lone B ad-atom on Ti(0001) by GGA-PBEsol (remark: the adatom is metastable, as it's lower once it enters or rearranges the surface; the program warned about an electronic state) => closest Ti separation at the energetically most favourable adsorption site 2.10 angstrom, adatom z coordinate at its ground-state site, with the clean surface's topmost atom at z = 0 0.95 angstrom, magnitude of the adatom's Hirshfeld magnetic moment (spin only) at the lowest-energy site 0.00 μB
Si vacancy with added H near the interface of Si4O5N2 on Si(001), 3.4 Å on the silicon side of interface no. 1 by HISS (remark: one site in one model; one charge is only metastable; the same calculation in HSE06 missed its lab check) => -1/-2 trap level above the silicon valence band edge 1.60 eV
homogeneous gas-phase protolytic reaction between ScCl2I and HI producing ScClI2 and HCl by ωB97X-D3(BJ) => Sc-I distance (new bond, first product) 2.61 angstrom, MBO of the newly formed Sc–I bond in product 1 1.18, Hirshfeld charge of Sc in the first product 0.54 e, new H–Cl bond length in the second product 1.28 angstrom, Mayer bond index for the H-Cl bond formed in the second product 0.99
cubic Y2O3, F dopant on an O site paired with a Hf dopant on an Y site, charge -2, spin 1, on the Y site with 6 O at a mean 2.28 Å, about C1 symmetry, nucleus: Y with 6 O at 2.24 to 2.39 Å, 3.79 Å from the atom with the most spin by HSE (remark: hardly checked against measurements for such a metal; the orbital term is left out, and may be large; the isotropic part lacks core polarization) => A_iso(⁸⁹Y) -11.1 MHz, ⁸⁹Y uniaxial hyperfine constant (A∥ − a_iso)/2 -1.50 MHz
HfO2(001) (monoclinic, fluorinated, bridging F: 7.6 nm⁻²), surface Hf atom (bonded to 4 O and 2 F, and to F of the adsorbate; 1.0 Å below the adsorbate-free surface's top heavy atom) beside intact adsorbed BF3, θ = 0.95 nm⁻² by HSE06 ΔSCF on r²SCAN+rVV10 geometries (remark: its lab check passed, but had no case like this; one of several forms of this termination; the surface is metastable, as it has a lower form; its calibration, in a metal, may not carry over; less sure for a transition metal in a compound) => Hf 4f7/2 binding energy (referenced to the vacuum level of the adsorbate-free surface, calibrated to one measured line) 22.90 eV
β-Si3N4, P dopant on a Si site paired with a N monovacancy, 3-fold Si-coordinated N site, mean distance 1.74 Å, total magnetic moment 0 μB for q = 0 and 1 μB for q = -1 by DD-r²SCAN (remark: one charge is never the lowest (negative U)) => ΔQ (0/-1) 1.73 amu^½ Å, largest shift in atomic position between the relaxed 0 and -1 charge states 0.15 angstrom
tetragonal (P4mm) PbTiO3(001) sandwiched between short-circuited Pt(001) electrodes, TiO2-terminated, 17 cation planes thick, fcc Pt electrodes lattice-matched to the film, sharp monodomain model, top interface's terminal cations fully replaced by Al, P pointing up, toward the top interface by r²SCAN+rVV10 (remark: not checked against measurements) => out-of-plane strain ε_33 at the film's midplane (reference: bulk at the same in-plane lattice) -1.5 %, mean bulk cation–anion polar displacement along the out-of-plane direction 0.41 angstrom
gas-phase ligand exchange Rh(Me-amd)(CO)2 + SiH3N(CH3)2 → Rh(N(CH3)2)(CO)2 + SiH3N(C(CH3)(NCH3))(CH3), Me-amd: N,N'-dimethylacetamidinate by ωB97M-V//ωB97X-D3(BJ) (remark: not checked against measurements) => enthalpy change of the reaction at 298 K 116.9 kJ mol⁻¹, reaction Gibbs free energy (T = 100 °C, p = 1 bar) 115.2 kJ mol⁻¹, reaction Gibbs free energy (T = 200 °C, p = 1 bar) 114.7 kJ mol⁻¹, reaction Gibbs free energy (T = 300 °C, p = 1 bar) 114.2 kJ mol⁻¹, reaction Gibbs free energy (T = 400 °C, p = 1 bar) 113.7 kJ mol⁻¹
TiO2 in the rutile structure with Ti partially replaced by V and Li (3 and 1, respectively, in 16 formula units), space group P1, fully optimized lattice, most stable atomic arrangement found by r²SCAN+rVV10 (remark: not checked against measurements) => average Ti–ligand bond length 1.944 angstrom, shortest nearest-neighbour bond length at Ti sites 1.776 angstrom, ECN of Ti 5.8, largest deviation of Ti from its ideal lattice site 0.19 angstrom, average V–ligand bond length 1.778 angstrom, shortest nearest-neighbour bond length at V sites 1.643 angstrom
NbSi2 [P6222], interstitial H next to a vacancy of Nb by LAK + defect scattering theory (remark: not checked against measurements) => orientationally averaged specific residual resistivity (dilute limit) 70.5 μΩ cm per at.%
Co [P63/mmc], pure shear stress on the (10-10) plane in the [-12-10] direction by r²SCAN => shear component of the Cauchy stress at an imposed shear strain of 1.4% 0.80 GPa, shear component of the Cauchy stress at an imposed shear strain of 2.4% 1.36 GPa, shear component of the Cauchy stress at an imposed shear strain of 3% 1.64 GPa, shear component of the Cauchy stress at an imposed shear strain of 3.5% 1.90 GPa, shear component of the Cauchy stress at an imposed shear strain of 4.4% 2.19 GPa, shear component of the Cauchy stress at an imposed shear strain of 4.9% 2.24 GPa
Cl on O's site in amorphous In-Ga-Zn oxide (In:Ga:Zn = 2:1:2), at an O site originally bonded to Ga at 1.82 Å, In at 2.17 Å, In at 2.27 Å, In at 2.31 Å by DD-PBE0 (remark: a learned potential made the glass; not checked against measurements; one site in one model) => ΔE for filling V_O with ½Cl2 (q = 0 → +1, E_F = E_CBM, negative if favorable) -1.17 eV, ΔE for filling V_O with ½Cl2 (q = +2 → +1, E_F = E_CBM, negative if favorable) -1.89 eV
monoclinic ZrO2 [P21/c], Cd dopant on a Zr site, charge -1, spin 1/2, about C1 symmetry, nucleus: O with 3 Zr at 2.08 to 2.17 Å and 1 O at 2.39 Å, 2.39 Å from the atom with the most spin by PBEsol on HSE06 geometries (remark: this charge is never the stable one) => ¹⁷O Fermi contact term -21.5 MHz, anisotropic ¹⁷O hyperfine coupling constant b (A∥ = a + 2b) -34.1 MHz, e²qQ/h for ¹⁷O -3.17 MHz, atomic spin population (Voronoi partitioning) 0.221 electrons
one Re atom on free-standing monolayer 1T-PtSe2 with two Se vacancies, one in each face and as close as they can be, where it lands, in a periodic sheet of 46 atoms by HSE06+rVV10 on r²SCAN+rVV10 geometries => highest occupied molecular orbital (HOMO) energy with respect to the vacuum on the atom's side of the sheet -5.63 eV, LUMO level, with the atom-side vacuum level as zero -4.49 eV
surface reaction CO(ad) → C(ad) + O(ad) on Mo(110) with coadsorbed chlorine at 8.9 atoms/nm², periodic surface cell of 1.12 square nanometres by optB88-vdW//rev-vdW-DF2 (remark: the same calculation in rev-vdW-DF2 missed its lab check on clean surfaces' barriers; the barrier may be too high, as the path starts above the reactants' lowest state) => forward activation barrier from the adsorbed reactant 1.43 eV, change in transition-state energy from the clean surface, with both energies relative to the gas 1.54 eV
polar orthorhombic (Pca21) HfO2 with Gd on 6.25% of the cation sites and compensating vacancies on 1.56% of the O sites, 0% biaxial strain relative to the polar phase's (001) plane, lowest-energy orientation for this phase, one Hf30Gd2O63 SQS cell by LDA (remark: not checked against measurements) => smallest of the three pseudocubic lattice parameters 4.996 angstrom, second-longest pseudocubic lattice parameter 5.029 angstrom, longest pseudocubic lattice constant 5.199 angstrom
Ru(acac)2(CO)2 adsorbed on Al/Ru-terminated RuAl(110), acac: acetylacetonate by r²SCAN+rVV10//rev-vdW-DF2 (remark: the same calculation in rev-vdW-DF2 missed its lab check on binding energies; the slab's lower magnetic state isn't used) => G_ads (harmonic), 10 Pa, 200 °C -2.02 eV, G_ads (harmonic), 10 Pa, 300 °C -1.65 eV, G_ads (harmonic), 10 Pa, 400 °C -1.27 eV
wurtzite CdSe [P63mc], K dopant on a Cd site by DD-RSH-CAM (remark: a lower state may be missing; a further charge may be stable; this method missed its lab check) => most positive thermodynamically stable charge state 1 e, lowest stable defect charge state -1 e
second transition state in the aqueous oxidation of the Si-H bond of Si-H on the dimer of a nine-atom cage cut from Si(100) and capped with H (a cluster model of silicon) by ClO⁻, 3 further explicit waters, etchant at 1 mol/L, multistep oxidation; at this point: H-O forms, Si-H breaks and O-Cl breaks by B3LYP-D4/C-PCM => r(Si–H_leaving) 1.568 angstrom, imaginary-mode frequency ν_i (magnitude) 422 cm⁻¹
interstitial H in amorphous SnO2, Fermi level at the conduction band minimum, against ½H2 by HSE06 (relaxed in HSE06) (remark: a learned potential made the glass; not checked against measurements) => site-to-site variation (standard deviation) of ΔH_f for the defect with charge +1 0.29 eV, standard deviation of the formation energy over sites in charge state -1 (only hydride configurations counted for charge -1) 0.58 eV
BH2OC(CH3)(CHC(CH3)(O))* → acac* + BH2* on Ru(0001), acac: acetylacetonate by r²SCAN+rVV10//rev-vdW-DF2 (remark: the same calculation in rev-vdW-DF2 missed its lab check; a lower, chelated state may have been missed) => forward activation barrier from the adsorbed reactant 1.10 eV
surface reaction C6H6(ads) → cyclo[CCHCHCHCHCH](ads) + H(ads) on Pt(111) by RPBE//rev-vdW-DF2 => forward activation barrier from the adsorbed reactant 1.67 eV, transition-state energy relative to the gas-phase reactant 1.44 eV
amorphous ternary oxide containing indium and zinc in a mole ratio of 1 to 5, O atom (of a hydroxyl; neighbours Zn at 1.93 Å (which has 4 O), Zn at 1.97 Å (4 O); H at 0.982 Å; 0.98 Å from the defect) at interstitial H (charge +1; as a hydroxyl; nearest metals Zn at 2.4 Å, Zn at 2.6 Å, Zn at 2.6 Å, Zn at 2.8 Å and Zn at 2.9 Å), broadening width 1 eV, energies corrected to reproduce the experimental peak in ZnO by r²SCAN with half a core hole (remark: not checked against measurements; a learned potential made the glass; includes a lasting rearrangement of the glass) => absolute height of the 1st of 2 peaks in the oxygen K-edge absorption spectrum 1.07 Mb, maximum cross-section σ_max of O K-edge absorption peak 2 of 2 1.05 Mb
an O vacancy near the interface of amorphous SiO2 on monolayer MoS2, 4.5 Å into the amorphous SiO2 from interface 1, total charge +1, reaction: Si-H-Si → Si-Si + H on a nearby anion by HSE06+D3(BJ) (remark: one path at one site in one model; the products have a lower arrangement; not checked against measurements) => E_a,rev 1.63 eV, reaction energy 0.42 eV